Simulation summary

At the LDA level, CaCuSi3 [No. 107] shows a N(E) within ~0.2 eV of EF of 0.205 states/eV per atom.

According to optB88-vdW, Hf4InGa [C2/m] has a N(E) within ~0.2 eV of EF of 0.598 states/eV per atom.

According to r2SCAN, Ir2B [Pnnm] has a N(E) within ~0.2 eV of EF of 0.500 states/eV per atom.

According to HSEsol, GeSi2Ti2 [No. 71] (in the Ti2PtSi2 lattice) has a N(E) within ~0.2 eV of EF of 0.528 states/eV per atom.

At the PBEsol level, ordered Hf2In0.5Ga0.5C [No. 187] shows a N(E) within ~0.2 eV of EF of 0.269 states/eV per atom, a Hill-averaged shear modulus GH of 104.0 GPa, a Young's modulus (Voigt–Reuss–Hill average) of 251.6 GPa, an elastic stiffness c11 of 301.6 GPa, an elastic stiffness c12 of 74.21 GPa and an elastic stiffness c13 of 72.17 GPa.

At the SCAN+rVV10 level, NiSi4Ti [No. 123] (+1.6% (100) biaxial strain) shows a N(E) within ~0.2 eV of EF of 0.345 states/eV per atom, an elastic strain energy of 7.581 meV atom⁻¹ and a mean biaxial stress (tension positive) of 4.956 GPa.

At the MS-B86bl level, ZrGa2-type Al2Ti (-2% (100) biaxial strain) shows a N(E) within ~0.2 eV of EF of 0.434 states/eV per atom, an elastic strain energy of 10.18 meV atom⁻¹ and a mean biaxial stress (tension positive) of -5.050 GPa.

At the MS2 level, omega-titanium shows a N(E) within ~0.2 eV of EF of 0.794 states/eV per atom and an average vF of 2.112 10⁵ m/s.